First-principles data

Formula; Theory; log₁₀ of the island number density in cm⁻²; Uncoated seed fraction at a nominal thickness of 1 ML [%]
Ag grown on Pd(100) at 285 K with a deposition rate of 0.5 ML/s; PBE barriers and bonds in kinetic Monte Carlo; 12.83; 13.2